Calculated properties

Task: estimate the r2SCAN on r2SCAN+rVV10 geometries result for intact adsorbed RuO4 on hydroxylated m-HfO2(-111) termination (per nm²: 2.3 terminal OH, 2.3 μ-OH, 2.3 H2O) (coverage 0.76 per nm²) (remark: a bond of the surface opens).
Answer: adsorption-induced vacuum level shift ΔE_vac (relative to the surface without adsorbate) 0.22 eV

Q: What does r2SCAN on r2SCAN+rVV10 geometries give for reacted iPrOH (split into C3H7O (on Si) and H (on N)) on pristine β-Si3N4(0001) (coverage 0.67 per nm²) (remark: the surface is metastable, as it has a lower form; other products may be lower)?
A: The adsorption-induced vacuum level shift ΔE_vac (relative to the surface without adsorbate) is -0.35 eV.

Q: What does r2SCAN on r2SCAN+rVV10 geometries give for the adsorbed product of the step O-Fe(C5H5)* + HCOOH → O-Fe(O2CH)* + CpH (earlier: FeCp2 binds at O-H and loses Cp as CpH) on α-cristobalite SiO2(101) surface with 4.9 single silanol groups per nm² (coverage 0.61 per nm²) (remark: the product may have lower forms)?
A: The adsorption-induced vacuum level shift ΔE_vac (relative to the surface without adsorbate) is -0.17 eV.

Q: What does r2SCAN on r2SCAN+rVV10 geometries give for intact adsorbed ZrCp(NMe2)3 on OH-terminated amorphous Al2O3 (7.2 OH nm⁻²) (coverage 0.45 per nm²) (remark: one small patch, and a learned potential made the glass; the surface is metastable, as it has a lower form; at best metastable, as a reacted form is lower; a bond of the surface opens)?
A: The adsorption-induced vacuum level shift ΔE_vac (relative to the surface without adsorbate) is -0.64 eV.